{"formula": "AlGaNAs", "sg": "Cm", "case": "Cm order with 56% unlike pairs", "xc": "r²SCAN+rVV10", "remark": "doubtful: it includes the strain energy of another functional's geometry", "E_form [eV atom⁻¹]": -0.46}
{"formula": "orthorhombic ordered Hf0.4Zr0.4Ti0.2N", "sg": "Immm", "xc": "GGA-PBEsol", "E_form [eV atom⁻¹]": -1.93}
{"formula": "rhombohedral Cu4PtNi2Al", "sg": "R-3m", "xc": "optB88-vdW", "remark": "doubtful: it includes the strain energy of another functional's geometry", "E_form [eV atom⁻¹]": -0.13}
{"formula": "rhombohedral cesium hexafluorobromate(V) (CsBrF6)", "sg": "R-3", "xc": "SevenNet-l3i5 (machine-learned potential)", "E_form [eV atom⁻¹]": -1.61}